We ran r2SCAN on Ca₃Al₃N₅ [No. 2] and found that its shortest Al–N distance is 1.85 Å and its shortest Ca–N distance is 2.32 Å.
When MnCo6Al5 [Cmmm] is calculated with r2SCAN, the vibrational free energy at 50 K is 50 meV per atom, the vibrational free energy at 100 K is 49 meV per atom, the vibrational free energy at 200 K is 40 meV per atom, the vibrational free energy at 298 K is 22 meV per atom, the vibrational free energy at 600 K is -74 meV per atom and the vibrational free energy at 1000 K is -258 meV per atom.
When BiAlO3 [Pmc21] is calculated with r2SCAN, the strongest IR peak position is 412 1/cm, the absolute infrared intensity of the most intense band is 839 km/mol, the total IR intensity is 4909 km/mol and the highest polar LO phonon frequency is 790 1/cm.
We ran r2SCAN on Zn2GeSiN4 [P21] and found that its NLO coefficient d_powder is 2.23 pm/V, its largest second-harmonic generation d coefficient for all-parallel polarisations is 3.80 pm/V and its Miller's delta is 0.032 pm/V.
When Ti₃GeN [No. 63] is calculated with r2SCAN, the phonon energy at 50% accumulation of the 77 K electrical resistivity is 21 meV.
We ran r2SCAN on vlodavetsite (Ca₂Al(SO₄)₂ClF₂·4H₂O) and found that its vibrational free energy at 50 K is 148 meV per atom, its vibrational free energy at 100 K is 147 meV per atom, its vibrational free energy at 200 K is 139 meV per atom, its vibrational free energy at 298 K is 125 meV per atom, its vibrational free energy at 600 K is 56 meV per atom and its vibrational free energy at 1000 K is -81 meV per atom.
When Sc₂Ni₃Si [No. 194] is calculated with r2SCAN, the plasma frequency is 3.1 eV, the RMS Fermi speed is 0.35 ×10⁶ m/s, the total DOS at the Fermi level (both spins) is 0.43 per eV per atom, the λ is 0.21, the transport e-ph coupling strength (λtr) is 0.22 and the phonon energy ħω where cumulative λtr(ω) reaches λtr/2 is 22 meV.
We ran HSE06+SOC on n-type carriers in Ba₅Ti₂N₆ [No. 2] and found that its S at carrier concentration 1e+18 cm⁻³ and T = 300 K is -508 μV K⁻¹, its S at carrier concentration 1e+19 cm⁻³ and T = 300 K is -312 μV K⁻¹, its S at carrier concentration 1e+20 cm⁻³ and T = 300 K is -134 μV K⁻¹ and its S at carrier concentration 1e+21 cm⁻³ and T = 300 K is -36 μV K⁻¹.
We ran r2SCAN+U on K₂NiF₆ [No. 225] and found that its K-projected mean phonon frequency is 123 1/cm, its Ni-projected mean phonon frequency is 400 1/cm and its F-projected mean phonon frequency is 317 1/cm.
We ran r2SCAN on BaCaAl4O8 [Imm2] (at 600 K) and found that its phononic part of the thermal conductivity for heat flow along the crystallographic a axis is 2.5 W/m-K, its κph ∥ b is 2.7 W/m-K and its lattice thermal conductivity along [001] is 2.5 W/m-K.
We ran r2SCAN+rVV10 on CdAlAsSe [No. 160] (at 600 K) and found that its 50% quantile of the κL-weighted phonon frequency distribution is 55 1/cm and its 90% quantile of the κL-weighted phonon frequency distribution is 118 1/cm.
When positive charge carriers (holes) in BiRuSe [No. 14] is calculated with r2SCAN+SOC (remark: The undoped crystal's own electrons and holes change the coefficient by 10 μV/K or more up to 10¹⁹ per cm³ at 600 K and up to 10²⁰ at 900 K, and the second set's often at heavier doping and lower temperature too. Those values, of which some even have their sign reversed, hang on the gap, and on giving electrons and holes the same relaxation time. r2SCAN usually makes a gap too narrow. HSE06 gives these bands a gap of 0.80 eV), the maximum S²σ/τ at 300 K is 17 ×10¹⁰ W/(m K² s), the maximum S²σ/τ at 600 K is 36 ×10¹⁰ W/(m K² s) and the maximum S²σ/τ at 900 K is 41 ×10¹⁰ W/(m K² s).
We ran r2SCAN on Sc₂SiS [No. 63] and found that its λ is 0.31, its relative contribution of the three lowest phonon branches to λ is 21 %, its SC transition temperature (Tc) is 0.00 K, its anisotropic Tc is 0.00 K, its phonon-enhanced Sommerfeld coefficient is 5.3 mJ/(K² mol of formula units) and its total DOS at the Fermi level (both spins) is 0.43 per eV per atom.
We ran HSE06+SOC on holes in Ba2Ti4O9F2 [C2/m] (remark: The holes are so heavy that they may hop rather than move in bands, which the calculation assumes) and found that its S at carrier concentration 1e+18 cm⁻³ and T = 900 K is 846 μV K⁻¹, its S at carrier concentration 1e+19 cm⁻³ and T = 900 K is 647 μV K⁻¹, its S at carrier concentration 1e+20 cm⁻³ and T = 900 K is 449 μV K⁻¹ and its S at carrier concentration 1e+21 cm⁻³ and T = 900 K is 248 μV K⁻¹.
We ran r2SCAN+SOC on ordered W₀.₅Mo₀.₅Se₁.₅S₀.₅ [No. 187] (remark: The undoped crystal's own electrons and holes change the coefficient by 10 μV/K or more up to 10¹⁸ per cm³ at 600 K and up to 10¹⁹ at 900 K, and the second set's often at heavier doping and lower temperature too. Those values, of which some even have their sign reversed, hang on the gap, and on giving electrons and holes the same relaxation time. r2SCAN usually makes a gap too narrow. HSE06 gives these bands a gap of 0.79 eV) and found that its undoped Seebeck coefficient α at 300 K (scattering rate ∝ DOS) is -287 μV K⁻¹, its undoped Seebeck coefficient α at 600 K (scattering rate ∝ DOS) is -314 μV K⁻¹ and its undoped Seebeck coefficient α at 900 K (scattering rate ∝ DOS) is -262 μV K⁻¹.
We ran r2SCAN on Zn₂GaO₂N [No. 36] (at 600 K) and found that its median mean free path of heat-carrying phonons is 80 nm, its median heat-carrier speed is 3.0 km/s and its median lifetime of the phonons responsible for heat conduction is 24 ps.